Calculated properties

transition-state theory on HSE06-D3(BJ)//r2SCAN+rVV10 predicts that the etch step (*O)3SiF + HF(g) + H2O(g) → (*O)2SiF2 + *OH + H2O(g) (HF breaking the Si-O back bond, with H2O as the proton's relay; biaxially strained by -4%) on SiO2(101) surface in the α-cristobalite phase with a silanol number of 4.9 OH/nm² (single silanols) (lateral cell size: 1.50 nm²) (remark: r2SCAN+rVV10 missed its lab check on barriers) has a log10 of the rate constant of crossing the barrier in s⁻¹ (from the adsorbed state, 25 °C) of -13.0, a log10 of the rate constant of crossing the barrier in s⁻¹ (from the adsorbed state, 250 °C) of -2.3 and a log10 of the rate constant of crossing the barrier in s⁻¹ (from the adsorbed state, 600 °C) of 3.4.